Computed values

Compound & Case & Functional & Remark & Activation barrier relative to the adsorbed reactant [eV] \\
\hline
the reaction Mo((CH3)3CN)2(N(CH3)2)2* → Mo((CH3)3CN)2(CH3NCH2)(N(CH3)2)* + H* on Mo(321) precovered with 1.8 (CH3)3CN per nm² & 1.67 nm² cell & r2SCAN+rVV10//rev-vdW-DF2 & the same calculation in rev-vdW-DF2 missed its lab check on clean surfaces' barriers; it may split as it lands & 0.44 \\